Crystal  Symmetry  Case  Theory  Shortest Rh–Rh bond length at peak stress among bonds present in the unstrained crystal [Å]  Maximum Rh-Rh distance at maximum stress among pairs that are neighbors at zero strain [Å]
Rh  Fm-3m  in shear on (111) along [11-2], other stresses relaxed  r2SCAN  2.65  2.89